the gas-phase dissociative electron attachment e⁻ + WF5(SH) → WF5⁻ + SH / CCSD(T)//ωB97X-D3(BJ) (remark: not checked against measurements; some of this molecule's thresholds have a large triples correction) / thermochemical threshold energy at 0 K -0.07 eV
adsorbed AlH(CH3)2 on Al-terminated Al3Ta(110) carrying 17.2 pre-adsorbed F per nm², simulation cell of 1.4 nm² in the surface plane / rev-vdW-DF2 (remark: this method missed its lab check on clean surfaces; the surface itself rearranges; an adsorbed state may be short-lived; it may split as it lands; the layer has a lower arrangement that the search missed; may include a further rebuilding of the surface; the layer is metastable) / adsorption energy (negative if bound) -0.34 eV
monoclinic HfO2, Cu_i–Zr_Hf complex, charge +3, atom: O with 1 Cu at 1.83 Å, 2 Hf at 2.18 to 2.20 Å and 1 Zr at 2.32 Å, 1.8 Å from the defect / HSE06 ΔSCF on r2SCAN geometries (remark: such values missed their lab check) / core-level O 1s binding-energy shift (relative to the same site in the perfect crystal) 1.61 eV / core-level O 1s binding-energy shift (relative to the mean over O's sites in the perfect crystal) 1.35 eV
bimolecular oxidative-addition reaction between Ru(CO)4(g) and H2S(g) producing RuH(SH)(CO)4(g) / transition-state theory with Eckart tunneling on r2SCAN-D4//ωB97X-D3(BJ) (remark: the same calculation in ωB97M-V missed its lab check on rates; overstated, as the saddle lies below the reactants; may be far slower at low pressure) / log10 of the rate constant in cm³ molecule⁻¹ s⁻¹ (100 °C, high-pressure limit) -9.5 / log10 of the rate constant in cm³ molecule⁻¹ s⁻¹ (200 °C, high-pressure limit) -9.9 / log10 of the rate constant in cm³ molecule⁻¹ s⁻¹ (300 °C, high-pressure limit) -10.4 / log10 of the rate constant in cm³ molecule⁻¹ s⁻¹ (400 °C, high-pressure limit) -10.8
reaction MoO2(acac)2* → MoO2(CH3C(O)CC(CH3)O)(acac)* + H* on Mo(110) precovered with 4.6 H per nm², 1.75 nm² cell, acac: acetylacetonate / RPBE//rev-vdW-DF2 (remark: an adsorbed state may be short-lived) / activation barrier from the adsorbed reactant 0.79 eV
pristine (0001) facet of alpha-Al2O3, band of the rock of CH3 bonded to N (the 2nd highest in wavenumber of 4 such; one mode per cell) at the reacting site after the step SiMe2(NMe2)2 → SiMe2(NMe2)* + NMe2*, lateral cell size 1.4 nm² / PBEsol (remark: such values missed their lab check in r2SCAN+rVV10; other bonds also changed, which the equation doesn't show; the product may have lower forms) / harmonic wavenumber 1194 cm-1
transition state of the gas-phase protolysis Ru(dmpd)2 + N2H4 → Ru(NH2NH)(dmpd) + Hdmpd, singlet path; Hdmpd: 2,4-dimethyl-1,3-pentadiene, dmpd: 2,4-dimethylpentadienyl / ωB97X-D3(BJ) / H-C distance (forming bond) 1.27 Å / H-C Mayer bond order (forming bond) 0.67
one Ti atom adsorbed on the Al(111) slab with an applied equibiaxial tensile strain of 1.5% / r2SCAN+rVV10 (remark: this method missed its lab check on metal adatoms) / adsorption energy from the free atom (negative if bound) -2.945 eV
Ni diffusion in bulk hcp Ru / r2SCAN (remark: this method missed its lab check) / migration barrier of the pair of substitutional Ni and a vacancy on Ru sites 2.08 eV
CuInP2S6-type monolayer of CuBiP2S6 in its polar form, dipole aligned upward, vertical external field D/ε0, field positive when up, atoms frozen / HSE06 on r2SCAN+rVV10 geometries (remark: not checked against measurements) / calculated band gap at -2 V/nm 2.938 eV / calculated band gap at 0 V/nm 2.930 eV / calculated band gap at 2 V/nm 2.921 eV
4H-SiC, P_Si–Cl_C complex, 4H polytype, charge 0, Cs symmetry, local vibrational mode: the highest of 3, mostly of atoms other than the defect's P, in a phonon gap / PBEsol at r2SCAN's lattice (remark: its lab check passed, but had no case like this) / harmonic wavenumber 666 cm-1
SiH2I2 on the fluorinated (111) surface of bixbyite In2O3 carrying 3.4 bridging F atoms per nm², coverage 0.56 per nm², reacted: split into SiH2I (on O) and I (on In), 1 I-Si bond opened / rev-vdW-DF2//r2SCAN+rVV10 (remark: not checked against measurements; other products may be lower) / reactive adsorption energy from the gas (negative if exothermic) -2.21 eV
GaN, Mg_Ga–Be_Ga complex, total spin moment of 1 μB in the -1 charge state and 0 μB in the -2 charge state / DD-r2SCAN (remark: the pair isn't bound at some charges; from an extrapolated curve; such values missed their lab check) / relaxation energy (charge -1, from the geometry of charge -2) 0.56 eV / Huang Rhys factor (charge -1, from the geometry of charge -2) 12
stibnite Sb2S3 [Pnma], interstitial As / r2SCAN+rVV10 with HSE06 band edges (remark: a lower state may be missing) / transition level above valence band (+3/+1) 0.89 eV / transition level below conduction band (+3/+1) 0.93 eV / transition level above valence band (+1/-1) 1.11 eV / transition level below conduction band (+1/-1) 0.72 eV / transition level above valence band (-1/-3) 1.43 eV / transition level below conduction band (-1/-3) 0.40 eV
gas-phase formation of MoH2(O)2 and SiH3F from MoH(O)2F and SiH4 via ligand exchange / transition-state theory with Eckart tunneling on ωB97M-V//ωB97X-D3(BJ) (remark: not checked against measurements) / log10 of the reaction probability per collision (100 °C, high-pressure limit) -13.1 / log10 of the reaction probability per collision (200 °C, high-pressure limit) -11.2 / log10 of the reaction probability per collision (300 °C, high-pressure limit) -10.0 / log10 of the reaction probability per collision (400 °C, high-pressure limit) -9.1
non-crystalline Ga-Zn oxide of metal composition Ga:Zn = 5:1, O atom (bonded to 2 Ga and 1 Zn; 3.62 Å from the defect) at an O vacancy (charge 0; the missing O was bonded to 3 Ga; nearest metals Ga at 1.6 Å, Ga at 1.6 Å, Ga at 2.9 Å, Zn at 3.7 Å and Ga at 3.7 Å) / r2SCAN (remark: such values missed their lab check; a learned potential made the glass) / quadrupole coupling C_Q of ¹⁷O 5.17 MHz / field-gradient asymmetry η 0.65